{"compound": "gaseous MnH2", "system": "name: manganese dihydride", "method": "ωB97X-D3(BJ)", "Hirshfeld charge on Mn [e]": 0.42, "Hirshfeld partial charge on each hydrogen atom [e]": -0.21, "net Hirshfeld spin population at the Mn site": 4.99, "Hirshfeld spin population ρ_spin of each H": 0.01}